DFT results

| formula | symmetry | system | functional | result |
|---|---|---|---|---|
| WNbRuNi | P-1, triclinic | - | HSE06 | calculated band-gap energy 0.00 eV |
| PdAuIn2 | P-3m1, trigonal | +3% (0001) biaxial strain | PBEsol | average DOS within approximately ±0.2 eV of the Fermi level 0.411 states/eV per atom; ⟨vF⟩ 9.461 10⁵ m/s; E_strained − E_unstrained 16.73 meV per atom; average in-plane stress (tensile positive) 4.180 GPa |